Simulation summary

Task: estimate the HSE06 result for a neutral Nb-on-Zr antisite (site 2 of 2) in N₆NbTi₃Zr₂ in P3m1, trigonal (48-atom cell, from the pure elements) (remark: doubtful: it includes the strain energy of another functional's geometry).
Answer: E_form 1.24 eV

Task: estimate the PET-OMat-S (machine-learned potential) result for a neutral Se-on-Sc antisite (next to 1 Au and 5 Se) in AuSc₄Se₃ in P2/c, monoclinic (32-atom cell, from the pure elements).
Answer: E_form 1.58 eV

Q: What does r2SCAN give for a neutral Mo-on-Nb antisite in As₃MoNb in C2/m, monoclinic (30-atom cell, from the pure elements)?
A: The E_form is 0.52 eV.

Task: estimate the PET-OMat-S (machine-learned potential) result for a neutral interstitial H atom in Al₅Ti in Cmmm, orthorhombic (36-atom cell, Al-rich).
Answer: E_form 0.55 eV